{"compound": "cubic rhodium aluminide", "space_group": "Pm-3m", "system": "unsupported Ø 0.82 nm nanowire with [100] axial orientation, made, wire stoichiometry Al6Rh6, 12 atoms in the 1D unit cell, temperature 300 K, axial current flow", "method": "DFT-r2SCAN", "remark": "not checked against measurements", "conductance in the ballistic limit [G₀]": 6.23, "Sharvin conductance per unit area [×10¹⁵ S/m²]": 0.908, "ballistic conductance per unit area normalised by its bulk value": 1.94, "conductivity relative to bulk at the same constant relaxation time": 1.54}
{"compound": "cubic tantalum metal", "space_group": "Im-3m", "system": "unsupported Ø 1.73 nm nanowire with [111] axial orientation, made, 37 atoms/cell, 300 K, I ∥ wire axis", "method": "RPBE on rescaled r2SCAN geometries", "remark": "not checked against measurements; functionals differ widely on its moments; its moments gain little, and may vanish with more k-points; the k-mesh may miscount a channel", "ballistic Landauer conductance at μ − E_F = -0.2 eV [G₀]": 23.4, "ballistic Landauer conductance at μ − E_F = -0.1 eV [G₀]": 25.7, "ballistic Landauer conductance at μ − E_F = +0.1 eV [G₀]": 22.6, "ballistic Landauer conductance at μ − E_F = +0.2 eV [G₀]": 21.5}
{"compound": "orthorhombic rhodium monosilicide", "space_group": "Pnma", "system": "unsupported Ø 0.58 nm nanowire with [010] axial orientation, made, wire stoichiometry Rh3Si3, 6 atoms in the 1D unit cell, temperature 300 K, axial current flow", "method": "RPBE on rescaled r2SCAN geometries", "remark": "not checked against measurements", "conductance in the ballistic limit [G₀]": 1.98, "Sharvin conductance per unit area [×10¹⁵ S/m²]": 0.566, "ballistic conductance per unit area normalised by its bulk value": 1.55, "conductivity relative to bulk at the same constant relaxation time": 1.04}